DFT results

crystal	system	theory	remark	result
α-cristobalite SiO2(101) with 4.9 F per nm²	etch step (*O)3SiF + HCl(g) → (*O)2SiClF + *OH (HCl breaking the Si-O back bond), 1.63 nm² cell	rev-vdW-DF2//r2SCAN+rVV10	r2SCAN+rVV10 missed its lab check on barriers	activation barrier (from the adsorbed state) 1.37 eV; transition-state energy (relative to the separated reactants) 1.19 eV; reverse barrier 0.38 eV; overall barrier (largest rise from any state to a later one) 1.37 eV
non-crystalline Si3N4 with 4.3 surface NH2 and 4.3 surface NH per square nanometer	reaction C7H5O2* + H* → PhCOOH at a full inhibitor layer of benzoic acid (bound by PhCOOH + NH2* → C7H5O2* + NH3; 4.3 per nm²), A = 1.16 nm² per cell	HSE06-D3(BJ)//r2SCAN+rVV10	r2SCAN+rVV10 missed its lab check on layers' densities and losses; its edge-sharing tetrahedra may be unusually reactive; one patch of a glass that a learned potential made; the saddle may be that of another motion; the slab has a lower form	activation barrier 2.50 eV
otherwise H-covered Si(001)-2×1	reaction SiCl4(g) → SiCl3* + Cl* (dissociative adsorption; SiCl3 goes to the Ge atom and Cl to the Si atom) at the two atoms of one dimer (bare Si and bare Ge), 2.36 nm² cell	HSE06-D3(BJ)//r2SCAN+rVV10	r2SCAN+rVV10 missed its lab check on barriers	activation barrier (from the adsorbed state) 0.35 eV; transition-state energy (relative to the separated reactants) -0.21 eV; reverse barrier 2.40 eV; overall barrier (largest rise from any state to a later one) 0.35 eV
Si(100)-(2×1), with one H on each dimer atom	etch step H2O2(g) → H2O (near the surface, with no covalent bond to it) + O (on a further Si and a further Si), with the surface's Si-Si parted (the first reaction of H2O2 near the Si-Ge back bond of (*Ge)2(*SiH)SiH; Ge in place of two of the site's Si neighbours), 1.18 nm² cell	rev-vdW-DF2//r2SCAN+rVV10	r2SCAN+rVV10 missed its lab check on barriers; another bond may react more easily	activation barrier (from the adsorbed state) 0.58 eV; transition-state energy (relative to the separated reactants) 0.31 eV; reverse barrier 4.96 eV; overall barrier (largest rise from any state to a later one) 0.58 eV
aminated monoclinic HfO2(001) with bridging NH2 at 3.8 per nm² and bridging OH at 3.8 per nm²	etch step *Hf + *NH2 + HF(g) + NH3(g) → *Hf-F + NH3(g) + NH3(g) (HF turning NH2 into NH3, with NH3 as the proton's relay), surface area of 1.06 nm² per cell	ωB97M-V//r2SCAN+rVV10	not checked against measurements; a lower path may exist; the surface is metastable, as it has a lower form	activation barrier (from the adsorbed state) 0.12 eV; transition-state energy (relative to the separated reactants) -1.16 eV; reverse barrier (from the adsorbed products) 0.76 eV
otherwise clean Si(001)-2×1 with one Sn atom in the nearest like top site not bonded to the site	reaction H* + H* → H2(g) (recombinative desorption) at neighbouring atoms of two dimers in one row (Si-H and Si-H), A = 2.36 nm² per surface cell	r2SCAN+rVV10	this method missed its lab check on barriers; a bare dimer is flat rather than buckled in some state	activation barrier 2.25 eV; reverse barrier (from the adsorbed products) 0.12 eV
bare Ru(0001)	reaction Hf(NO3)4 → HfN4O12* (with its ring open) at a full inhibitor layer of butanethiol (bound by BuSH → C4H9S* + ½ H2; 5.7 per nm²), 1.57 nm² cell	optB88-vdW//r2SCAN+rVV10	not checked against measurements; an unconfirmed saddle; the adsorbed precursor is ionized, so this holds only at about one per cell; the inhibitors move aside, over an unknown barrier	activation barrier (from the adsorbed state) 2.72 eV
Ge(100)-(2×1):H with one H per dimer atom	etch step (*Ge)2(*GeH)GeH + HF(g) → (*Ge)2(*GeH)GeF + H2(g) (HF replacing H), simulation cell of 1.28 nm²	r2SCAN+rVV10	this method missed its lab check on barriers	activation barrier (from the adsorbed state) 1.44 eV; transition-state energy (relative to the separated reactants) 1.20 eV; reverse barrier (from the adsorbed products) 1.63 eV
bare a-Al2O3	ligand transfer O* + SO2Cl2 → O-SO2Cl* + Cl*, which hands Cl to a top Al atom (originally bonded to 3 O), surface area of 1.11 nm² per cell	rev-vdW-DF2//r2SCAN+rVV10	not checked against measurements; a higher saddle may lie on the way; one patch of a glass that a learned potential made	activation barrier (from the adsorbed state) 0.59 eV; transition-state energy (relative to the separated reactants) -0.16 eV; reverse barrier 2.14 eV; overall barrier (largest rise from any state to a later one) 0.59 eV
clean Cu(111)	etch step HF(g) → F (on 3 Cu) + H (on 3 Cu) (HF breaking its H-F bond), surface area of 0.88 nm² per cell	r2SCAN+rVV10	not checked against measurements	activation barrier (from the adsorbed state) 0.78 eV; transition-state energy (relative to the separated reactants) 0.58 eV; reverse barrier 1.28 eV
clean W(110)	reaction SiH2(NEt2)2 → SiH2(NEt2)* + NEt2* (SiH2(NEt2)2 = bis(diethylamino)silane), A = 1.13 nm² per cell	rev-vdW-DF2//r2SCAN+rVV10	r2SCAN+rVV10 missed its lab check on barriers; crowded by its periodic images	activation barrier (from the adsorbed state) 0.37 eV; transition-state energy (relative to the separated reactants) -3.13 eV
TiN(111), with a full layer of O in the places of the next N, and H on one O in three	reaction O-H* + RuCpEt(CO)2 → O-Ru(C5H5)(CO)2* + C2H6 (RuCpEt(CO)2 = dicarbonyl(cyclopentadienyl)(ethyl)ruthenium), 0.93 nm² cell	RPBE//r2SCAN+rVV10	r2SCAN+rVV10 missed its lab check on barriers	activation barrier (from the adsorbed state) 2.79 eV; transition-state energy (relative to the separated reactants) 3.02 eV